formula & system & functional & remark & result \\
\hline
SiH3SiH2 adsorbed on Si-terminated tetragonal MoSi2(112) precovered with 4.0 N(CH3)2 per nm² & supercell area of 1.24 nm² & r2SCAN+rVV10//rev-vdW-DF2 & the same calculation in rev-vdW-DF2 missed its lab check on clean surfaces & formation energy (against SiH4(g) and H2(g)) -0.33 eV; change in adsorption energy from the clean surface (positive if weaker) 0.63 eV \\
interstitial C near the interface of SiO2 on the polar faces of 4H-SiC & 4.5 Å into the amorphous SiO2 from interface 2, the C face, (000-1), of 4H-SiC against SiO2, bonded to 1 O + 1 Si at charge +2, bonded to 1 O + 2 Si at charge -2, Fermi level at the VBM of 4H-SiC, against graphite & r²SCAN & one site in one model; includes a wider rearrangement of the stack; not converged with the cell's size; not checked against measurements & formation energy (charge -2) 10.10 eV \\